Calculations on an adatom of N on free-standing monolayer 1T-PtS2 with rev-vdW-DF2 (remark: the same atoms are lower as another defect; not checked against measurements) yield a zero-charge defect formation energy, N₂ gas reservoir of 2.47 eV.
With HSE06, we obtain for Co on B's site in free-standing monolayer h-BN (remark: depends on the cell's size; a hybrid suits the metal reservoir poorly; a lower bound, as the guest's own compounds aren't counted; not checked against measurements) a neutral defect formation energy under B-rich conditions, with μ_Co referenced to hcp Co of 6.10 eV and a neutral defect formation energy under N-rich conditions, with μ_Co referenced to hcp Co of 3.43 eV.